| compound | space group | system | theory | remark | formation energy [eV] |
|---|---|---|---|---|---|
| monoclinic IrPd3Ni4Si8 | No. 8 | neutral nickel-site vacancy (site 2 of 3), pure-element reservoirs, 32-atom supercell | HSE06 | doubtful: it includes the strain energy of another functional's geometry | 2.3 |
| Hf3Cu6Ga5 | C2/m | neutral Hf vacancy (12-fold site), 28-atom cell, from the pure elements | MACE-MPA-0 (machine-learned potential) | - | 2.3 |
| Ge4SSeTe2 | R3m | neutral Ge-on-Se antisite, 32-atom cell, from the pure elements | HSE06 | doubtful: it includes the strain energy of another functional's geometry | 1.6 |
| monoclinic MgSc6HfO12 | No. 5 | neutral hafnium antisite on the scandium site (site 2 of 4), pure-element reservoirs, 40-atom supercell | SevenNet-l3i5 (machine-learned potential) | - | -0.1 |
| tetragonal BaLa2Mn2O7 | No. 139 | neutral barium antisite on the lanthanum site, pure-element reservoirs, 24-atom supercell | vdW-DF-C09 | doubtful: it includes the strain energy of another functional's geometry | 1.6 |
| tetragonal Ti4Al5 | No. 139 | neutral aluminum-site vacancy (next to 6 Al and 6 Ti), 27-atom simulation cell, Al-rich chemical potentials | PBEsol | - | 2.2 |
| tetragonal Hf4ZrC5 | No. 139 | neutral hafnium-site vacancy (site 2 of 2), pure-element reservoirs, 50-atom supercell | HSE06 | doubtful: it includes the strain energy of another functional's geometry | 10.7 |
| orthorhombic V6WGe | No. 38 | neutral vanadium-site vacancy (site 1 of 4), pure-element reservoirs, 32-atom supercell | AM05 | doubtful: it includes the strain energy of another functional's geometry | 2.9 |
| rhombohedral copper indium sulfide | No. 160 | neutral sulfur-site vacancy (next to 3 Cu and 1 In), pure-element reservoirs, 28-atom supercell | r2SCAN | - | 1.2 |
| orthorhombic PbCdSTe | No. 25 | neutral sulfur-site vacancy (next to 2 Cd and 4 Pb), pure-element reservoirs, 32-atom supercell | HSE06 | doubtful: it includes the strain energy of another functional's geometry | 1.9 |
| cubic LiNiH3 | No. 221 | neutral hydrogen-site vacancy, pure-element reservoirs, 40-atom supercell | r2SCAN+rVV10 | - | 0.7 |
| tetragonal Ti2Ta5Nb | No. 139 | neutral tantalum antisite on the niobium site, pure-element reservoirs, 32-atom supercell | PBEsol | - | 0.0 |